Computed values

According to rev-vdW-DF2, splitting of chemisorbed Si3H8 into adsorbed SiH3SiH2SiH2 and a hydrogen adatom on Si-terminated WSi2(112) with the tetragonal structure (remark: not checked against measurements) has a reaction energy relative to isolated adsorbed species, without coadsorbate interactions of -1.26 eV.
At the rev-vdW-DF2 level, CH2NH2* → CH2* + NH2* on Hf/N-terminated HfN(100) (remark: not checked against measurements; the program warned about an electronic state) shows a reaction energy relative to isolated adsorbed species, without coadsorbate interactions of -0.17 eV.
According to optB88-vdW//rev-vdW-DF2, the reaction Al(N(CH3)2)Br2* → AlBr2* + N(CH3)2* on Al-terminated γ-TiAl(110) (remark: this method puts whole depositions too far uphill) has a reaction energy relative to isolated adsorbed species, without coadsorbate interactions of 0.35 eV.
According to optB88-vdW//rev-vdW-DF2, MoOCl4* dissociation to MoOCl3* + Cl* on B/Mo(110) with 23.2 B atoms/nm² (surface cell area 1.12 nm²) (remark: this method puts whole depositions too far uphill; an adsorbed state may be short-lived) has a reaction energy relative to isolated adsorbed species, without coadsorbate interactions of -1.72 eV.
At the ωB97M-V//r2SCAN+rVV10 level, the reaction O-H* + Hf(MeCp)2Me(OMe) → O-Hf(MeCp)2Me* + MeOH (Hf(MeCp)2Me(OMe) = methoxo(methyl)bis(methylcyclopentadienyl)hafnium) at a full inhibitor layer of acetylacetone (enol) (bound by Hacac + OH* → C5H7O2* + H2O; 3.3 per nm²), less one molecule per cell, on amorphous HfO2 with 6.7 OH/nm² (1.19 nm² supercell) (remark: not checked against measurements; a spectator ligand has slipped on or left its metal; a surface atom is drawn up, over an unknown barrier; one patch of a glass that a learned potential made) shows an energy of the adsorbed products relative to the separated reactants of 0.94 eV.
At the rev-vdW-DF2//r2SCAN+rVV10 level, the reaction [CH3O]* + Ru(tmm)(CO)3 → [CH3O]Ru(tmm)(CO)2* + CO (Ru(tmm)(CO)3 = tricarbonyl(trimethylenemethane)ruthenium) at a full inhibitor layer of trimethoxy(propyl)silane (bound by Si(nPr)(OMe)3 → SiC5H13O2* + CH3O*; 1.3 per nm²) on pristine C54-TiSi2(001) (1.57 nm² supercell) (remark: not checked against measurements; other bonds change too; the by-product is still bonded; the slab has a lower form) shows an energy of the intermediate complex still containing the by-product with respect to the isolated reactants of 0.41 eV.
According to RPBE//rev-vdW-DF2, the CH3CH* + O* → CH2CH* + OH* step on the (111) surface of Rh (remark: not checked against measurements) has a reaction energy relative to isolated adsorbed species, without coadsorbate interactions of 0.42 eV.
At the rev-vdW-DF2//r2SCAN+rVV10 level, the reaction RuCp2 → C10H9Ru* + H* (by C-H scission, and then H2O leaves to the gas, taking the surface's OH with it; RuCp2 = bis(cyclopentadienyl)ruthenium) on Cu2O(100) with 5.6 bridging OH/nm² (model of native copper oxide) (1.43 nm² supercell) (remark: not checked against measurements) shows a ΔE, separated reactants → separated products of -0.22 eV.
At the r2SCAN+rVV10//rev-vdW-DF2 level, the CH3C(CH)(CH3)NH2* + O* → CH3C(C)(CH3)NH2* + OH* step on the (0001) surface of Ru (remark: not checked against measurements) shows a reaction energy relative to isolated adsorbed species, without coadsorbate interactions of 0.17 eV.
According to ωB97M-V//r2SCAN+rVV10, the reaction N-H* + Hf(MeCp)2Me(OMe) → N-Hf(MeCp)2Me* + MeOH (Hf(MeCp)2Me(OMe) = methoxo(methyl)bis(methylcyclopentadienyl)hafnium) at a full inhibitor layer of acetylacetone (enol) (bound by Hacac + NH2* → C5H7O2* + NH3; 3.4 per nm²), less one molecule per cell, on a-Si3N4 surface bearing 4.3 NH2 groups and 4.3 NH groups per nm² (1.16 nm² supercell) (remark: not checked against measurements; its edge-sharing tetrahedra may be unusually reactive; one patch of a glass that a learned potential made; the slab has a lower form) has a ΔE, separated reactants → separated products of 1.40 eV.
At the rev-vdW-DF2 level, the elementary step SiH2SiH2_ad → 2 SiH2_ad on Si-terminated TaSi2(10-12) (remark: not checked against measurements; an adsorbate has partly split) shows a reaction energy relative to isolated adsorbed species, without coadsorbate interactions of -0.17 eV.
According to RPBE//rev-vdW-DF2, the reaction SiHCl* → SiCl* + H* on Si-terminated MnP-type RhSi(011) (axes b < a < c) (remark: not checked against measurements) has a reaction energy relative to isolated adsorbed species, without coadsorbate interactions of -0.14 eV.
At the RPBE//rev-vdW-DF2 level, the reaction NiCl* → Ni* + Cl* on Al/Ni-terminated NiAl(110) (remark: this method puts whole depositions too far uphill) shows a reaction energy relative to isolated adsorbed species, without coadsorbate interactions of 0.51 eV.
According to RPBE//r2SCAN+rVV10, the etch step (*Ge)2GeCl2 → the surface without it + GeCl2(g) (GeCl2 leaving; once the site has reacted with 1 HCl) on Ge(111) capped by a monolayer of Cl, one on each topmost Ge (1.25 nm² surface cell) (remark: not checked against measurements; includes the strain of a crowded layer) has a ΔE to the adsorbed final state, prior to desorption of -0.38 eV.
At the ωB97M-V//r2SCAN+rVV10 level, the etch step (*Ge)2SiF2 + F2(g) → (*Ge)SiF3 + *GeF (F2 breaking the Si-Ge back bond; once the site has reacted with 1 F2; Ge in place of three of the site's Si neighbours) on (2×1) Si(100) with F on every dimer atom, one each (1.18 nm² surface cell) (remark: not checked against measurements; a ligand bridges two atoms, which the equation doesn't show) shows a reaction energy relative to the separated reactants of -7.12 eV.
According to HSE06-D3(BJ)//r2SCAN+rVV10, the reaction C2H5* → H* + C2H4(g) (β-hydride elimination; the group's β H atom goes to the Si atom that bore the alkyl) at two neighbouring atoms of a step's edge (Si-C2H5 and Si-H) on otherwise H-covered 4H-SiC(000-1) with bilayer steps (2.62 nm² cell) (remark: not checked against measurements) has an energy change of reaction, final state = separated products of 1.35 eV, an energy change of reaction up to the adsorbed products of 1.16 eV and a desorption energy of the gaseous product of 0.19 eV.
According to optB88-vdW//r2SCAN+rVV10, the reaction O-H* + HfI4 → O-HfI3* + HI at a full inhibitor layer of bis(dimethylamino)dimethylsilane (bound by SiMe2(NMe2)2 + H* → SiC4H12N* + C2H7N; 2.1 per nm²), less one molecule per cell, on amorphous SiO2 with 4.1 OH/nm² (1.45 nm² supercell) (remark: not checked against measurements; one patch of a glass that a learned potential made; the reference layer relaxed to a lower form; the separated products may be too high; the slab has a lower form) has a ΔE, separated reactants → separated products of -0.40 eV.
At the optB88-vdW//rev-vdW-DF2 level, the reaction CH2* → CH* + H* on Al-terminated RuAl(100) (remark: not checked against measurements) shows a reaction energy relative to isolated adsorbed species, without coadsorbate interactions of 0.58 eV.
According to optB88-vdW//rev-vdW-DF2, the reaction Rh(C2H4)2(Cp)* + H* → Rh(C2H4)2* + CpH* on Al/Rh-terminated RhAl(110) (remark: this method puts whole depositions too far uphill) has a reaction energy relative to isolated adsorbed species, without coadsorbate interactions of -1.50 eV.
At the r2SCAN+rVV10//rev-vdW-DF2 level, the reaction SiH2F2* → SiHF2* + H* on Si-terminated tetragonal MoSi2(112) (remark: not checked against measurements) shows a reaction energy relative to isolated adsorbed species, without coadsorbate interactions of -1.17 eV.
According to RPBE//rev-vdW-DF2, the dissociation step MoO2(NH)(ad) → MoO2(ad) + NH(ad) on β-Mo2N(001) with mixed Mo/N termination (remark: this method puts whole depositions too far uphill) has a reaction energy relative to isolated adsorbed species, without coadsorbate interactions of -0.25 eV.
At the rev-vdW-DF2 level, the bond scission of adsorbed CHCHCCH that gives CHCHCC* and H* on copper (111) (remark: not checked against measurements) shows a reaction energy relative to isolated adsorbed species, without coadsorbate interactions of 0.37 eV.
At the optB88-vdW//r2SCAN+rVV10 level, the reaction O-H* + Ru(EtCp)2 → O-Ru(EtCp)* + EtCpH (Ru(EtCp)2 = bis(ethylcyclopentadienyl)ruthenium) at a full inhibitor layer of acetylacetone (enol) (bound by Hacac + OH* → C5H7O2* + H2O; 2.8 per nm²), less one molecule per cell, on OH-terminated wz-CoO(0001), 5.7 bridge-bonded OH per nm², a model for cobalt's native oxide (1.40 nm² supercell) (remark: not checked against measurements; other bonds change too; this method nearly closes the oxide's gap) shows an energy of the adsorbed products relative to the separated reactants of 0.80 eV and a ΔE, separated reactants → separated products of 1.83 eV.
At the optB88-vdW//rev-vdW-DF2 level, CH3CCH2* ⟶ CH2CCH2* + H* at the Ni-terminated (100) facet of δ-phase Ni2Si (lattice constants b < a < c) (remark: not checked against measurements) shows a reaction energy relative to isolated adsorbed species, without coadsorbate interactions of 0.49 eV.
At the PBE0-D3(BJ) on r2SCAN+rVV10 geometries level, the reaction P-O + H2O → P-OH + H-O of one molecule with one P-O bond in phosphosilicate glass (P/Si molar ratio 0.125, simulated as Si32P4O74) (one representative site, d(P–O) = 1.59 Å, ∠P–O–P = 133°, attacked P bound to 4 O, leaving O to 2 P) (remark: the same calculation in r2SCAN+rVV10 missed its lab check on reaction energies; the glass is a bond-switching model) shows a reaction energy relative to the gas-phase molecule and the pristine glass (negative = exothermic) of -0.07 eV.
At the optB88-vdW//r2SCAN+rVV10 level, the reaction [C5H7O2]* + Hf(NMe2)4 → NMe2* + [C5H7O2]Hf(NMe2)3* (Hf(NMe2)4 = tetrakis(dimethylamido)hafnium) at a full inhibitor layer of acetylacetone (enol) (bound by Hacac → C5H7O2* + ½ H2; 3.4 per nm²), less one molecule per cell, on clean TiN (100) facet (1.78 nm² supercell) (remark: not checked against measurements; other bonds change too) shows an energy of the adsorbed products relative to the separated reactants of -0.34 eV.
At the optB88-vdW//rev-vdW-DF2 level, the reaction Pt(PF3)* → Pt* + PF3* on Si-terminated PtSi(011) (axes b < a < c) (remark: this method puts whole depositions too far uphill) shows a reaction energy relative to isolated adsorbed species, without coadsorbate interactions of 1.40 eV.
At the optB88-vdW//rev-vdW-DF2 level, CH3CHC(a) → CH2CHC(a) + H(a) on CoSi(100)-Co/Si (remark: not checked against measurements) shows a reaction energy relative to isolated adsorbed species, without coadsorbate interactions of 0.20 eV.
At the optB88-vdW//r2SCAN+rVV10 level, the reaction O-H* + Hf(OtBu)4 → O-Hf(OtBu)3* + tBuOH (Hf(OtBu)4 = tetrakis(tert-butoxo)hafnium) on amorphous Ta2O5 with 4.7 OH/nm² (1.27 nm² supercell) (remark: not checked against measurements; one patch of a glass that a learned potential made; the slab has a lower form) shows an energy of the adsorbed products relative to the separated reactants of -2.56 eV, a ΔE, separated reactants → separated products of -1.53 eV and a desorption energy of the gaseous by-product of 1.03 eV.
According to r2SCAN+rVV10, the reaction [C2H3O2]* + MoCl5 → Cl* + [C2H3O2]MoCl4* at a full inhibitor layer of acetic acid (bound by AcOH → C2H3O2* + ½ H2; 7.2 per nm²) on bare platinum(111) (1.67 nm² supercell) (remark: not checked against measurements; a product has no bond to the surface, and might desorb) has an energy of the adsorbed products relative to the separated reactants of -1.16 eV.
According to RPBE//rev-vdW-DF2, the reaction Nb(N(CH3)2)2* → Nb(CH3NCH2)(N(CH3)2)* + H* on Si-terminated NbSi2(10-12) (remark: this method puts whole depositions too far uphill) has a reaction energy relative to isolated adsorbed species, without coadsorbate interactions of 0.11 eV.
At the r2SCAN+rVV10//rev-vdW-DF2 level, the surface reaction TaF5* + AlI3* ⟶ AlFI3* + TaF4* on the Al-terminated Al3Ta(110) slab (remark: this method puts whole depositions too far uphill; an adsorbate has partly split) shows a reaction energy relative to isolated adsorbed species, without coadsorbate interactions of 0.46 eV.